When an O atom (bonded to 1 In and 2 Ga; 3.63 Å from the defect) at an O vacancy holding one H (charge -1; as H on metal; the missing O was bonded to 1 In, 1 Ga and 1 Zn; nearest metals Ga at 1.6 Å, In at 1.9 Å, Zn at 1.9 Å, Ga at 3.2 Å and In at 3.5 Å) in InGaZnO4 (amorphous, quench rate = 3 K/ps) is calculated with DFT-r2SCAN (remark: not checked against measurements; a learned potential made the glass; metals trap two of the electrons, and in HSE06 such forms are almost never as stable as charge +1; includes a lasting rearrangement of the glass; without the cell's charged background, about 0.2 eV higher per unit of positive charge; with the core hole its sign may differ), the O 1s binding energy shift in the initial-state approximation, relative to the O mean in the pristine film is 0.37 eV and the change in the atom's initial-state O 1s binding energy on introducing the defect is -0.13 eV.
When a Zr–C defect pair (Zr(Hf)–C(O)) in ferroelectric orthorhombic HfO2 (charge state +1, 4-fold coordinated O site, C1 symmetry) is calculated with HSE06 at r2SCAN's lattice, the d(C–O) at the defect is 1.424 angstrom.
When a short-circuited W(110)/Hf0.5Zr0.5O2(001)/W(110) capacitor with a polar Pca2_1 film (thickness 8 cation layers, ordered alloy, in-plane biaxial strain +1%, bcc-W strained to the film's lattice, single domain, abrupt interfaces, cubic fluorite as the polarization reference) is calculated with PBEsol on r2SCAN+rVV10 geometries (remark: the same calculation in r2SCAN+rVV10 missed its lab check; includes any change in the interface's bonding), the ferroelectric modulation of the electron barrier height (polarisation away from minus towards the electrode) is -0.50 eV.
We ran rev-vdW-DF2 on the H-transfer step HCOOH(ad) + hfac(ad) → HCOO(ad) + hfacH(ad) on the (100) facet of Rh (Hhfac: hexafluoroacetylacetone (enol), hfac: hexafluoroacetylacetonate) (remark: this method missed its lab check; a lower minimum lies just before the saddle; the top lies below the separated reactants or products) and found that its E_act vs. separately adsorbed reactants is -0.13 eV.
We ran a mean-field microkinetic model on optB88-vdW//rev-vdW-DF2 (worse than guessing on published processes) on thermal atomic layer deposition of MoSi2 on the Si-terminated (10-11) surface of hexagonal MoSi2 using MoI4 followed by Si3H8 (doses: 10 Pa for 2 s then 100 Pa for 10 s, with 5 s purges) (remark: this model missed its lab check; growth from the precursor alone may be false; saturation is unsure, as dense layers rebuild the surface; unlimited, CVD-like growth from an endless supply of gas, with solid MoI2 favoured) and found that its net Mo atom uptake per ALD cycle at 300 °C is 560 atoms/nm², its net Si atom uptake per ALD cycle at 300 °C is 1100 atoms/nm², its net Mo atom uptake per ALD cycle at 400 °C is 13000 atoms/nm² and its net Si atom uptake per ALD cycle at 400 °C is 26000 atoms/nm².
When an O atom (bonded to 3 Ga; 3.62 Å from the defect) at an O vacancy (charge +2; the missing O was bonded to 3 Ga; nearest metals Ga at 1.8 Å, Ga at 1.8 Å, Ga at 2.3 Å, Zn at 3.3 Å and Zn at 3.4 Å) in amorphous Ga-Zn mixed oxide with a molar Ga-to-Zn ratio of 1:1 is calculated with LAK on r2SCAN geometries (remark: such values missed their lab check; a learned potential made the glass; includes a lasting rearrangement of the glass), the oxygen-17 quadrupolar coupling C_Q is 5.47 MHz.
We ran DFT-HSE06 on a Zn–Sn defect pair (Zn(In)–Sn(In)) in bixbyite In2O3 [#206] (charge +1, spin 1/2, on the In site with 6 O at a mean 2.19 Å and the In site with 6 O at a mean 2.19 Å, about C1 symmetry, nucleus: In with 6 O at 2.15 to 2.27 Å, 2.27 Å from the atom with the most spin) (remark: a lower, rearranged state exists; the isotropic part lacks core polarization) and found that its smallest-magnitude principal component of the indium-115 hyperfine interaction is -54.6 MHz, its ¹¹⁵In A-tensor principal component (middle in magnitude) is -56.6 MHz and its ¹¹⁵In HFC tensor principal value of greatest magnitude is -61.3 MHz.
When an In–Fe defect pair (In(Ga)–Fe(Ga)) in hexagonal GaN (charge 0, spin 5/2, about Cs symmetry, nucleus: In with 4 N at 2.10 to 2.11 Å, part of the defect, 3.21 Å from the atom with the most spin) is calculated with PBEsol on HSE06 geometries, the quadrupolar coupling constant CQ of ¹¹⁵In is 30.5 MHz and the integrated spin magnetization in the atom's Voronoi volume is 0.014 electrons.
We ran r2SCAN+rVV10 on a shorted capacitor of wurtzite AlN (0001) between Pt(111) electrodes (8 cation planes thick, fcc Pt strained to fit the film, abrupt single-domain model, with 1/3 N added for each outermost cation at its top interface, polarized toward the top interface, planes counted from the interface that the polarization points away from) (remark: not checked against measurements; an electrode reconstructed) and found that its out-of-plane polar cation–anion displacement in cation layer 7 is 0.58 angstrom and its out-of-plane polar cation–anion displacement in cation layer 8 is 0.59 angstrom.
We ran DFT-HSE06 on Sc incorporated on the Si sublattice in sinoite (Si2N2O) (charge +1, spin 1, about C1 symmetry, nucleus: Si with 1 O at 1.59 Å and 3 N at 1.70 to 1.73 Å, 4.38 Å from the atom with the most spin) (remark: the isotropic part lacks core polarization) and found that its ²⁹Si isotropic hf coupling (Axx + Ayy + Azz)/3 is 13.2 MHz and its anisotropic part b of the silicon-29 hyperfine interaction (where A∥ = a + 2b) is -0.18 MHz.
When the etch step Br2(g) → Br (on 1 S) + Br (on 2 Zn) (Br2 breaking its Br-Br bond) on zinc-blende-structure ZnS(110), clean (simulation cell with a 1.22 nm² cross-section parallel to the surface) is calculated with r2SCAN+rVV10, the ZPE correction to the activation energy from the adsorbed state is -0.01 eV, the ZPE correction to ETS (referenced to separated reactants) is 0.01 eV, the ΔZPE_ads (before reaction) is 0.02 eV and the ZPVE correction to ΔE_rxn (product relative to separated reactants) is 0.01 eV.
We ran LAK on r2SCAN geometries on an O atom (bonded to 2 In and 1 Ga at 1.80 to 2.18 Å) in amorphous In-Ga oxide (In:Ga = 1:1) (defect-free, quenched sample 6) (remark: such values missed their lab check; a learned potential made the glass) and found that its oxygen-17 quadrupolar coupling C_Q is 4.98 MHz.
When gaseous BiC4H10 in the saturated vapor over solid Bi2(Et)4 (molecular solid crystallizing in P21/c, primitive cell containing 2 formula units) is calculated with r2SCAN-D4//rev-vdW-DF2 (remark: the same calculation in rev-vdW-DF2 missed its lab check on differences between like compounds; melting and decomposition are ignored; this method overstates metal-organics' vapor pressures, on average over tenfold), the mole fraction at the temperature giving a vapor pressure of 1 Torr is 2.8e-08.
We ran rev-vdW-DF2 on an ordered monolayer of the carboxylic acid C12H22O2 (R-COOH → RCOO* + ½ H2, R = undec-10-enyl) on pristine Ag(111) (coverage 5.56 molecules nm⁻², 2 per surface cell) (remark: this kind of calculation missed its lab check) and found that its d_SAM (top uncoated-surface atom to top adsorbate atom, excl. H) is 15.1 angstrom.
We ran LC-ωPBE-D3(BJ)/SMD//B3LYP-D4 on the aqueous reaction Zr(OSiH3)2(OH)-OSiH3 + HF (Zr–O cleavage, Zr silicate cluster model) (explicit solvation by 3 further H2O, 1 mol dm⁻³ etchant, mechanism in which the metal first coordinates the new ligand) (remark: this method missed its lab check; includes the metal's uptake of water; the metal may hold too few waters; forms with a further bridge, which can be much lower, were left out) and found that its Gibbs free energy of the reactant complex relative to the separated reactants at 25 °C is -44.9 kJ mol⁻¹, its ΔG‡(TS1) vs. separated reactants (Zr–F formation, 25 °C) is 0.6 kJ mol⁻¹, its relative Gibbs energy of intermediate 1 (bond intact, new group other than H2O on the metal center, 25 °C, separated reactants = 0) is -67.9 kJ mol⁻¹, its Gibbs free energy change from the isolated reactants to the second transition state (involving 2 H transfers) at 25 °C is -38.3 kJ mol⁻¹, its G_rel of intermediate 2 after coordination of a new non-water ligand to the metal and before bond cleavage (25 °C, reference: separated reactants) is -45.2 kJ mol⁻¹ and its Gibbs free energy of TS3 (Zr-O bond cleavage) relative to the separated reactants at 25 °C is -14.1 kJ mol⁻¹.
When subsurface interstitial N under the Al-terminated NiAl(100) surface (the most weakly bound atom of an adsorbed layer of 10.6 N atoms/nm² (7 per cell), with the others left on the surface, most stable site up to 2.15 Å deep) is calculated with rev-vdW-DF2 (remark: this method missed its lab check on pure metals; metastable, as a structure with another adatom moved lies lower), the ΔE relative to on-surface N is 2.27 eV.
We ran r2SCAN+rVV10//rev-vdW-DF2 on MoOBr2* on Mo3Si(110) (Si-terminated) with 11.8 O per nm² pre-adsorbed (1.35 nm² of surface per periodic cell) (remark: the same calculation in rev-vdW-DF2 missed its lab check on clean surfaces; the surface itself rearranges; the layer rearranges into a higher form than its reference, and a lower one may exist; the layer has a lower arrangement that the search missed) and found that its ΔE_ads (negative for stable adsorption) is -2.82 eV and its change in adsorption energy relative to the clean surface (positive = weaker binding) is 1.30 eV.
When the oxidation by H2O2(aq) combined with F⁻ of the silicon-germanium bond in the SiH2(OH)-GeH3 cluster used to model SiGe (3 additional explicit water molecules, 1 M preassociated etchant, stepwise oxidation) is calculated with ωB97M-V/SMD//B3LYP-D4 (remark: this method missed its lab check), the E_elec(RC) rel. to isolated reactants is -45.5 kJ mol⁻¹, the electronic energy of the first saddle point (Si–O bond making with H transfer) relative to the separated-reactant asymptote is 2.2 kJ mol⁻¹, the electronic energy of formation of the first intermediate (adduct) from the isolated reactants is -4.5 kJ mol⁻¹, the ΔE(TS2, 2 H transfers) relative to separated reactants is 14.4 kJ mol⁻¹, the ΔEel(separated reactants → adduct IM2) is -9.4 kJ mol⁻¹ and the electronic energy of the third transition state relative to the separated reactants (Ge-O forms, Si-Ge breaks, O-O breaks and H transfer) is 23.7 kJ/mol.
We ran LC-ωPBE-D3(BJ)/SMD//B3LYP-D4 on the aqueous SiF3-OSiH3 + OH⁻ reaction (Si–O cleavage, SiO2 cluster model) (etchant at 1 mol/L, no additional explicit waters, associative path) (remark: this method missed its lab check; no saddle was found, so a constrained structure stands in for it; with so few waters the separated reactants lie too high, so the etchant seems too reactive) and found that its ΔG‡(TS1) vs. separated reactants (Si–O formation, 25 °C) is 22.5 kJ mol⁻¹.
We ran DFT (LDA) on a bilayer of PtSSe (Se-Pt-S from the bottom) on PtSSe (S-Pt-Se from the bottom) in AbC AcB stacking (sites lettered from the bottom, anions in capitals) (remark: not checked against measurements) and found that its VBM relative to the vacuum level above is -5.962 eV and its CB edge position vs. top vacuum level is -5.152 eV.
When the first transition state in the aqueous cleavage of the Sn-O bond of Sn(OH)3-OZn(OH)(H2O)2 (a cluster model of an oxide of In, Ga, Zn or Sn, such as IGZO or ITO) by HCl (3 further explicit waters, etchant at 1 mol/L, its parts already together, a path on which the metal first binds the new group; at this point: Sn-Cl forms) is calculated with B3LYP-D4/C-PCM, the modulus of the imaginary frequency ωi is 38 1/cm.
When a surface Ga atom (bonded to 2 O, and to 2 F of the adsorbate; 0.2 Å below the adsorbate-free surface's top heavy atom) beside reacted NF3 (split into NO (with O from the slab, with no bond to the surface) and 3 × F (on Ga)) on pristine β-Ga2O3(010) (adsorbed at an areal density of 0.73/nm²) is calculated with r2SCAN+rVV10 (remark: the surface is metastable, as it has a lower form; other products may be lower), the minimum Ga–O bond length is 1.79 angstrom, the d_max(Ga–O) is 1.81 angstrom, the distance from Ga to the nearest F atom of the adsorbate is 1.85 angstrom and the maximum Ga–F bond distance to the adsorbate is 1.89 angstrom.
When the reactant complex of the gas-phase insertion Si(CH3)3(N(CH3)2) + SiHCl → CH3N(CH3)Si(CH3)2SiHClCH3 (singlet) is calculated with PW6B95-D3(BJ)//ωB97X-D3(BJ) (remark: not checked against measurements), the H_rel (298 K, separated reactants as zero) is -121.6 kJ mol⁻¹.
We ran r2SCAN+rVV10 on a single W adatom on Mo(110) with Zn in a quarter of its top layer (remark: the added element's arrangement is assumed) and found that its nearest-neighbor Mo distance at the lowest-energy site is 2.38 angstrom, its zad − z_top(clean) at the lowest-energy site is 1.59 angstrom, its Bader charge in the most favourable adsorption site is -0.18 e and its adatom local spin magnetic moment, magnitude, by Hirshfeld analysis at the energetically most favorable site is 0.00 Bohr magnetons.